Calculated properties

- monoclinic Cs2Hg(NO3)2 (space group C2/m): DFT-r2SCAN average electron effective mass 1.80 m_0
- monoclinic K2ThSeS2 (space group C2/m): r²SCAN+rVV10 average electron effective mass 0.93 m_0
- orthorhombic Cs2WS4 (cesium tetrathiotungstate) (space group Pnma): r²SCAN+rVV10 average electron effective mass 1.60 m_0
- orthorhombic LaMoO4 (space group Cmcm): r²SCAN+U average electron effective mass 2.40 m_0